1. ZnSiO3 (No. 12), neutral missing O atom (2-fold site), 30-atom cell: DFT (PBE) calculated maximum bandgap in the neighbourhood of the Fermi energy 2.695 eV, calculated HOMO-LUMO gap 2.695 eV
2. tetragonal SiS2: HSE06@PBE calculated maximum bandgap in the neighbourhood of the Fermi energy 4.314 eV, calculated HOMO-LUMO gap 4.314 eV